the TS of the protolysis RuOClF3(g) + HCl(g) → RuOCl2F2(g) + HF(g) (singlet reaction channel) was studied in ωB97X-D3(BJ), where its Ru-F distance (breaking bond) equals 2.00 Å, its Ru-F Mayer bond order (breaking bond) equals 0.54, its H-Cl distance (breaking bond) equals 1.42 Å, its H-Cl Mayer bond order (breaking bond) equals 0.66, its Ru-Cl distance (forming bond) equals 2.55 Å and its Ru-Cl Mayer bond order (forming bond) equals 0.56.